At the r2SCAN level, TiMo$_{4}$In [F$\bar{4}$3m] (on the lattice of TiFe4In) shows a ν$_{VRH}$ of 0.363, a polycrystalline longitudinal sound velocity of 7.400 km s⁻¹, a polycrystalline shear wave velocity of 3.427 km s⁻¹ and a θ$_{D}$^el of 479.4 K.
At the r2SCAN level, cubic perovskite BaTiO$_{3}$ shows a ν$_{VRH}$ of 0.230, a polycrystalline longitudinal sound velocity of 7.476 km s⁻¹, a polycrystalline shear wave velocity of 4.425 km s⁻¹ and a θ$_{D}$^el of 624.3 K. As measured, BaTiO3 (P4mm) has a Poisson's ratio of 0.3 (ceramic, poled, 5.55 g/cm3), a longitudinal speed of sound of 5.3 km/s (piezoelectric transducer material) and a transverse speed of sound of 3160 m/s (298 K, poled ceramic, constant D).
At the PBEsol level, LiTlGeF$_{6}$ [F$\bar{4}$3m] shows a ν$_{VRH}$ of 0.396.
According to PBEsol, Ba$_{6}$SnO$_{8}$ [Fm$\bar{3}$m] has a ν$_{VRH}$ of 0.296, a polycrystalline longitudinal sound velocity of 4.717 km s⁻¹, a polycrystalline shear wave velocity of 2.539 km s⁻¹ and a θ$_{D}$^el of 309.0 K.
At the r2SCAN level, cubic perovskite BaMoO$_{3}$ [Pm$\bar{3}$m] shows a ν$_{VRH}$ of 0.292, a polycrystalline longitudinal sound velocity of 6.721 km s⁻¹, a polycrystalline shear wave velocity of 3.641 km s⁻¹ and a θ$_{D}$^el of 511.7 K.
At the r2SCAN level, Ir7Sn [Fm-3m] (on the lattice of Pt7Sn) shows a ν$_{VRH}$ of 0.252, a polycrystalline longitudinal sound velocity of 4.668 km s⁻¹, a polycrystalline shear wave velocity of 2.687 km s⁻¹ and a θ$_{D}$^el of 353.7 K.
According to r2SCAN, BaCuZn3 [Pm-3m] has a ν$_{VRH}$ of 0.274, a polycrystalline longitudinal sound velocity of 3.811 km s⁻¹, a polycrystalline shear wave velocity of 2.126 km s⁻¹ and a θ$_{D}$^el of 252.2 K.
At the BEEF-vdW level, WZnGa$_{2}$ [I$\bar{4}$m2] shows a ν$_{VRH}$ of 0.240, a polycrystalline longitudinal sound velocity of 4.950 km s⁻¹, a polycrystalline shear wave velocity of 2.895 km s⁻¹ and a θ$_{D}$^el of 386.0 K.
According to PBEsol, ZrCu$_{3}$S$_{4}$ [P$\bar{4}$3m] (on the lattice of ZrAg3S4) has a ν$_{VRH}$ of 0.251.
According to r2SCAN, LaB$_{6}$ [Pm$\bar{3}$m] has a ν$_{VRH}$ of 0.192, a polycrystalline longitudinal sound velocity of 8.810 km s⁻¹, a polycrystalline shear wave velocity of 5.441 km s⁻¹ and a θ$_{D}$^el of 823.2 K. Measurements on LaB6 (Pm-3m) find a Poisson's ratio of 0.2 and a Debye temperature of 438 K (calorimetric).
According to HSE06, HgIn2O4 [Fd-3m] has a ν$_{VRH}$ of 0.357, a polycrystalline longitudinal sound velocity of 5.025 km s⁻¹, a polycrystalline shear wave velocity of 2.370 km s⁻¹ and a θ$_{D}$^el of 327.4 K.
At the HSE06 level, LaPd$_{5}$ [F$\bar{4}$3m] (on the lattice of LaCu5) shows a ν$_{VRH}$ of 0.388, a polycrystalline longitudinal sound velocity of 5.173 km s⁻¹, a polycrystalline shear wave velocity of 2.213 km s⁻¹ and a θ$_{D}$^el of 296.9 K.
According to r2SCAN, Nb$_{6}$NiAu [Pm$\bar{3}$] has a ν$_{VRH}$ of 0.318, a polycrystalline longitudinal sound velocity of 5.482 km s⁻¹, a polycrystalline shear wave velocity of 2.834 km s⁻¹ and a θ$_{D}$^el of 367.0 K.
According to PBEsol, Zn$_{3}$CuO [Pm$\bar{3}$m] has a ν$_{VRH}$ of 0.413, a polycrystalline longitudinal sound velocity of 4.390 km s⁻¹, a polycrystalline shear wave velocity of 1.687 km s⁻¹ and a θ$_{D}$^el of 239.7 K.
At the r2SCAN level, NaBaCdSb [F-43m] shows a ν$_{VRH}$ of 0.336, a polycrystalline longitudinal sound velocity of 2.794 km s⁻¹, a polycrystalline shear wave velocity of 1.388 km s⁻¹ and a θ$_{D}$^el of 144.7 K.
According to PBEsol, Mo$_{3}$Hg [Pm$\bar{3}$n] has a ν$_{VRH}$ of 0.377, a polycrystalline longitudinal sound velocity of 5.135 km s⁻¹, a polycrystalline shear wave velocity of 2.284 km s⁻¹ and a θ$_{D}$^el of 303.7 K.
At the r²SCAN+D3(BJ) level, Rn [Fm$\bar{3}$m] shows a ν$_{VRH}$ of 0.250.
At the HSE06 level, Ba$_{4}$Pd [Pm$\bar{3}$m] shows a ν$_{VRH}$ of 0.259, a polycrystalline longitudinal sound velocity of 2.484 km s⁻¹, a polycrystalline shear wave velocity of 1.417 km s⁻¹ and a θ$_{D}$^el of 123.7 K.
According to PBEsol, A15 Nb3Pt [Pm-3n] has a ν$_{VRH}$ of 0.325, a polycrystalline longitudinal sound velocity of 5.429 km s⁻¹, a polycrystalline shear wave velocity of 2.767 km s⁻¹ and a θ$_{D}$^el of 360.1 K.
According to LDA+U, Cs$_{2}$NaCrF$_{6}$ [Fm$\bar{3}$m] has a ν$_{VRH}$ of 0.282, a polycrystalline longitudinal sound velocity of 4.354 km s⁻¹, a polycrystalline shear wave velocity of 2.399 km s⁻¹ and a θ$_{D}$^el of 322.4 K.
According to HSE06, BaPdZn$_{3}$ [Pm$\bar{3}$m] has a ν$_{VRH}$ of 0.320, a polycrystalline longitudinal sound velocity of 3.715 km s⁻¹, a polycrystalline shear wave velocity of 1.913 km s⁻¹ and a θ$_{D}$^el of 221.3 K.
At the r2SCAN level, Ca$_{2}$AlNbO$_{6}$ [Fm$\bar{3}$m] (on the lattice of Sr2AlNbO6) shows a ν$_{VRH}$ of 0.238, a polycrystalline longitudinal sound velocity of 8.331 km s⁻¹, a polycrystalline shear wave velocity of 4.886 km s⁻¹ and a θ$_{D}$^el of 708.1 K.
According to PBEsol, MoCr$_{4}$In [F$\bar{4}$3m] (on the lattice of MoCr4Al) has a ν$_{VRH}$ of 0.323, a polycrystalline longitudinal sound velocity of 6.953 km s⁻¹, a polycrystalline shear wave velocity of 3.553 km s⁻¹ and a θ$_{D}$^el of 510.9 K.
According to HSE06, SrGeH$_{6}$ [Fm$\bar{3}$m] has a ν$_{VRH}$ of 0.298, a polycrystalline longitudinal sound velocity of 4.614 km s⁻¹, a polycrystalline shear wave velocity of 2.476 km s⁻¹ and a θ$_{D}$^el of 324.4 K.
According to PBEsol, V6PtAl [Pm-3] has a ν$_{VRH}$ of 0.297, a polycrystalline longitudinal sound velocity of 6.443 km s⁻¹, a polycrystalline shear wave velocity of 3.459 km s⁻¹ and a θ$_{D}$^el of 484.3 K.
At the r2SCAN level, antiperovskite La3InO [Pm-3m] shows a ν$_{VRH}$ of 0.260, a polycrystalline longitudinal sound velocity of 4.231 km s⁻¹, a polycrystalline shear wave velocity of 2.409 km s⁻¹ and a θ$_{D}$^el of 268.2 K.
At the SG4 level, Ti$_{3}$Ge [Pm$\bar{3}$n] shows a ν$_{VRH}$ of 0.304, a polycrystalline longitudinal sound velocity of 6.103 km s⁻¹, a polycrystalline shear wave velocity of 3.235 km s⁻¹ and a θ$_{D}$^el of 431.4 K.
At the r2SCAN level, La$_{6}$LuSe$_{8}$ [Fm$\bar{3}$m] shows a ν$_{VRH}$ of 0.268, a polycrystalline longitudinal sound velocity of 4.229 km s⁻¹, a polycrystalline shear wave velocity of 2.381 km s⁻¹ and a θ$_{D}$^el of 254.5 K.
According to r2SCAN, NiPd$_{3}$ [Cmmm] has a ν$_{VRH}$ of 0.331, a polycrystalline longitudinal sound velocity of 4.923 km s⁻¹, a polycrystalline shear wave velocity of 2.477 km s⁻¹ and a θ$_{D}$^el of 341.9 K.
According to PBEsol, Li$_{3}$BiO$_{4}$ [I$\bar{4}$3m] (on the lattice of Li3NbO4) has a ν$_{VRH}$ of 0.302, a polycrystalline longitudinal sound velocity of 5.680 km s⁻¹, a polycrystalline shear wave velocity of 3.024 km s⁻¹ and a θ$_{D}$^el of 480.2 K.
According to PBEsol, HfPt3 [Pm-3m] (on the lattice of CrPt3) has a ν$_{VRH}$ of 0.308, a polycrystalline longitudinal sound velocity of 5.377 km s⁻¹, a polycrystalline shear wave velocity of 2.829 km s⁻¹ and a θ$_{D}$^el of 387.2 K.
According to r2SCAN, ScPd$_{3}$B [Pm$\bar{3}$m] has a ν$_{VRH}$ of 0.436.